{"compound": "C16H11BrN2O3", "space_group": "P-1", "method": "r²SCAN+rVV10", "2p-projected electron count per N site in the occupied bands": 2.7, "N 2p-band center vs. VBM (occupied states) [eV]": -5.43, "4p-projected electron count per Br site in the occupied bands": 5.0, "Br 4p-band center vs. VBM (occupied states) [eV]": -2.71}
{"compound": "Pd3IrB2", "space_group": "Pm, monoclinic", "method": "DFT-r2SCAN", "5d-projected electron count per Ir site in the occupied bands": 7.9, "E_F-referenced center of mass of the occupied Ir 5d partial DOS [eV]": -3.27, "4d-projected electron count per Pd site in the occupied bands": 9.1, "E_F-referenced center of mass of the occupied Pd 4d partial DOS [eV]": -3.54, "2p-projected electron count per B site in the occupied bands": 2.4, "E_F-referenced center of mass of the occupied B 2p partial DOS [eV]": -4.94}
{"compound": "RbPa(PO4)2", "space_group": "P-3", "method": "DFT-r2SCAN", "3p-projected electron count per P site in the occupied bands": 1.0, "P 3p-band center vs. VBM (occupied states) [eV]": -4.67, "2p-projected electron count per O site in the occupied bands": 4.9, "O 2p-band center vs. VBM (occupied states) [eV]": -2.55}
{"compound": "CaPd3Ge2", "space_group": "C2/m", "method": "DFT-r2SCAN", "4d-projected electron count per Pd site in the occupied bands": 9.3, "E_F-referenced center of mass of the occupied Pd 4d partial DOS [eV]": -3.41, "4s-projected electron count per Ge site in the occupied bands": 1.5, "E_F-referenced center of mass of the occupied Ge 4s partial DOS [eV]": -8.89, "4p-projected electron count per Ge site in the occupied bands": 3.0, "E_F-referenced center of mass of the occupied Ge 4p partial DOS [eV]": -3.29}
{"compound": "Pr4O4(PO4)Cl", "space_group": "Pmn21", "method": "DFT-r2SCAN", "3p-projected electron count per Cl site in the occupied bands": 5.6, "Cl 3p-band center vs. VBM (occupied states) [eV]": -1.49}
{"compound": "BiGeF5", "space_group": "P1", "method": "DFT-r2SCAN", "6s-projected electron count per Bi site in the occupied bands": 1.9, "Bi 6s-band center vs. VBM (occupied states) [eV]": -7.88, "6p-projected electron count per Bi site in the occupied bands": 1.0, "Bi 6p-band center vs. VBM (occupied states) [eV]": -4.60, "4s-projected electron count per Ge site in the occupied bands": 1.7, "Ge 4s-band center vs. VBM (occupied states) [eV]": -3.30}
{"compound": "Au4Pd7Sc", "space_group": "P-1, triclinic", "method": "DFT-r2SCAN", "3d-projected electron count per Sc site in the occupied bands": 1.6, "E_F-referenced center of mass of the occupied Sc 3d partial DOS [eV]": -2.92, "4d-projected electron count per Pd site in the occupied bands": 9.4, "E_F-referenced center of mass of the occupied Pd 4d partial DOS [eV]": -2.40, "5d-projected electron count per Au site in the occupied bands": 9.7, "E_F-referenced center of mass of the occupied Au 5d partial DOS [eV]": -4.27}
{"compound": "Ag2TlAsS4", "space_group": "I222, orthorhombic", "method": "DFT-r2SCAN", "6s-projected electron count per Tl site in the occupied bands": 2.0, "Tl 6s-band center vs. VBM (occupied states) [eV]": -4.70, "6p-projected electron count per Tl site in the occupied bands": 0.9, "4d-projected electron count per Ag site in the occupied bands": 9.8, "Ag 4d-band center vs. VBM (occupied states) [eV]": -3.82, "4s-projected electron count per As site in the occupied bands": 1.4}
{"compound": "AlCuZr2", "space_group": "P4/mmm, tetragonal", "method": "DFT-r2SCAN", "4d-projected electron count per Zr site in the occupied bands": 3.2, "E_F-referenced center of mass of the occupied Zr 4d partial DOS [eV]": -1.88, "3d-projected electron count per Cu site in the occupied bands": 9.6, "E_F-referenced center of mass of the occupied Cu 3d partial DOS [eV]": -3.39, "3p-projected electron count per Al site in the occupied bands": 2.3, "E_F-referenced center of mass of the occupied Al 3p partial DOS [eV]": -2.69}
{"compound": "MgGeIrO6", "space_group": "P-31c, trigonal", "method": "DFT-r2SCAN", "4s-projected electron count per Ge site in the occupied bands": 0.6, "Ge 4s-band center vs. VBM (occupied states) [eV]": -7.73, "4p-projected electron count per Ge site in the occupied bands": 0.9, "Ge 4p-band center vs. VBM (occupied states) [eV]": -5.30, "5d-projected electron count per Ir site in the occupied bands": 6.1, "Ir 5d-band center vs. VBM (occupied states) [eV]": -4.77}
{"compound": "K2PbHgI6", "space_group": "P1", "method": "r²SCAN+rVV10", "3p-projected electron count per K site in the occupied bands": 6.0, "K 3p-band center vs. VBM (occupied states) [eV]": -13.04, "6s-projected electron count per Pb site in the occupied bands": 2.0, "Pb 6s-band center vs. VBM (occupied states) [eV]": -6.84, "6p-projected electron count per Pb site in the occupied bands": 1.6, "5d-projected electron count per Hg site in the occupied bands": 10}
{"compound": "Mg2Ni9P3", "space_group": "C2/c", "method": "DFT-r2SCAN", "3d-projected electron count per Ni site in the occupied bands": 8.9, "E_F-referenced center of mass of the occupied Ni 3d partial DOS [eV]": -2.20, "3p-projected electron count per P site in the occupied bands": 3.9, "E_F-referenced center of mass of the occupied P 3p partial DOS [eV]": -5.91}
{"compound": "Sn2MgSb2", "space_group": "Cmc21, orthorhombic", "method": "r²SCAN+rVV10", "5s-projected electron count per Sn site in the occupied bands": 1.8, "E_F-referenced center of mass of the occupied Sn 5s partial DOS [eV]": -6.65, "5p-projected electron count per Sn site in the occupied bands": 2.2, "E_F-referenced center of mass of the occupied Sn 5p partial DOS [eV]": -3.66, "5s-projected electron count per Sb site in the occupied bands": 1.7, "E_F-referenced center of mass of the occupied Sb 5s partial DOS [eV]": -9.39}
{"compound": "HfIrAl5", "space_group": "P4/mmm", "method": "DFT-r2SCAN", "5d-projected electron count per Hf site in the occupied bands": 3.5, "E_F-referenced center of mass of the occupied Hf 5d partial DOS [eV]": -2.94, "5d-projected electron count per Ir site in the occupied bands": 8.3, "E_F-referenced center of mass of the occupied Ir 5d partial DOS [eV]": -4.04, "3p-projected electron count per Al site in the occupied bands": 2.1, "E_F-referenced center of mass of the occupied Al 3p partial DOS [eV]": -4.21}
{"compound": "TlP2IO8", "space_group": "C2/m, monoclinic", "method": "DFT-r2SCAN", "6s-projected electron count per Tl site in the occupied bands": 2.0, "Tl 6s-band center vs. VBM (occupied states) [eV]": -2.00, "6p-projected electron count per Tl site in the occupied bands": 0.4, "Tl 6p-band center vs. VBM (occupied states) [eV]": -3.26, "3p-projected electron count per P site in the occupied bands": 1.1, "P 3p-band center vs. VBM (occupied states) [eV]": -5.42}
{"compound": "Rb2ZnMnF6", "space_group": "Fm-3m", "method": "r²SCAN+U", "2p-projected electron count per F site in the occupied bands": 5.8, "F 2p-band center vs. VBM (occupied states) [eV]": -4.06}
{"compound": "Al2Ga3Ca2", "space_group": "C2/m, monoclinic", "method": "DFT-r2SCAN", "4s-projected electron count per Ga site in the occupied bands": 1.1, "E_F-referenced center of mass of the occupied Ga 4s partial DOS [eV]": -6.71, "4p-projected electron count per Ga site in the occupied bands": 2.5, "E_F-referenced center of mass of the occupied Ga 4p partial DOS [eV]": -3.18, "3p-projected electron count per Al site in the occupied bands": 2.3, "E_F-referenced center of mass of the occupied Al 3p partial DOS [eV]": -3.10}
{"compound": "Ga2MnTeSe3", "space_group": "P1, triclinic", "method": "r²SCAN+rVV10", "3d-projected electron count per Mn site in the occupied bands": 5.3, "Mn 3d-band center vs. VBM (occupied states) [eV]": -2.86, "4s-projected electron count per Ga site in the occupied bands": 1.1, "Ga 4s-band center vs. VBM (occupied states) [eV]": -7.17, "4p-projected electron count per Ga site in the occupied bands": 1.8, "5s-projected electron count per Te site in the occupied bands": 1.7}
{"compound": "BiSn4In15", "space_group": "P4/mmm, tetragonal", "method": "DFT-r2SCAN", "5s-projected electron count per In site in the occupied bands": 1.4, "E_F-referenced center of mass of the occupied In 5s partial DOS [eV]": -4.43, "5p-projected electron count per In site in the occupied bands": 1.7, "E_F-referenced center of mass of the occupied In 5p partial DOS [eV]": -3.77, "5s-projected electron count per Sn site in the occupied bands": 1.6, "E_F-referenced center of mass of the occupied Sn 5s partial DOS [eV]": -6.50}
{"compound": "InPtLa3", "space_group": "C2/m, monoclinic", "method": "DFT-r2SCAN", "5d-projected electron count per La site in the occupied bands": 2.1, "E_F-referenced center of mass of the occupied La 5d partial DOS [eV]": -1.80, "4f-projected electron count per La site in the occupied bands": 0.2, "E_F-referenced center of mass of the occupied La 4f partial DOS [eV]": -1.78, "5d-projected electron count per Pt site in the occupied bands": 8.8, "E_F-referenced center of mass of the occupied Pt 5d partial DOS [eV]": -3.85}
{"compound": "TaBaAsO6", "space_group": "P312, trigonal", "method": "DFT-r2SCAN", "5p-projected electron count per Ba site in the occupied bands": 5.9, "Ba 5p-band center vs. VBM (occupied states) [eV]": -9.96, "5d-projected electron count per Ta site in the occupied bands": 2.3, "Ta 5d-band center vs. VBM (occupied states) [eV]": -3.33, "4s-projected electron count per As site in the occupied bands": 0.6, "As 4s-band center vs. VBM (occupied states) [eV]": -8.55}
{"compound": "Pd3NiSr2Sb4", "space_group": "P-4m2, tetragonal", "method": "DFT-r2SCAN", "3d-projected electron count per Ni site in the occupied bands": 9.0, "E_F-referenced center of mass of the occupied Ni 3d partial DOS [eV]": -1.47, "4d-projected electron count per Pd site in the occupied bands": 9.4, "E_F-referenced center of mass of the occupied Pd 4d partial DOS [eV]": -3.41, "5s-projected electron count per Sb site in the occupied bands": 1.7, "E_F-referenced center of mass of the occupied Sb 5s partial DOS [eV]": -9.68}
{"compound": "AgZnPdF6", "space_group": "C2/c", "method": "DFT-r2SCAN", "2p-projected electron count per F site in the occupied bands": 5.6, "F 2p-band center vs. VBM (occupied states) [eV]": -4.62}
{"compound": "Al12AgMg16", "space_group": "R3m, rhombohedral", "method": "DFT-r2SCAN", "4d-projected electron count per Ag site in the occupied bands": 9.8, "E_F-referenced center of mass of the occupied Ag 4d partial DOS [eV]": -5.51, "3p-projected electron count per Al site in the occupied bands": 3.0, "E_F-referenced center of mass of the occupied Al 3p partial DOS [eV]": -3.26}